Simulation summary

Within GLLB-SC, H<sub>3</sub>GaNF<sub>3</sub> [Aem2] (+2.25% biaxial strain parallel to (010), zero out-of-plane strain) (remark: doubtful) is found to have a hole mass (harmonic mean over directions) of 7.502 m_e.

Within GGA-PBEsol, Cd<sub>5</sub>Zn<sub>2</sub>Se<sub>2</sub>Te<sub>5</sub> [R3m] (remark: doubtful: the gap is so narrow that the bands may be inverted) is found to have a hole mass (harmonic mean over directions) of 0.136 m_e.

Within r2SCAN meta-GGA, MgSnAs<sub>2</sub>O<sub>8</sub> [C2/m] (remark: doubtful) is found to have a hole mass (harmonic mean over directions) of 1.988 m_e.

boron phosphide [P6<sub>3</sub>/mmc] ((0001) plane strained biaxially by -0.75%) was studied in r2SCAN+rVV10, where its hole mass (harmonic mean over directions) equals 0.337 m_e, its energy relative to the unstrained cell equals 3.175 meV/atom and its mean in-plane stress, positive in tension equals -3.833 GPa.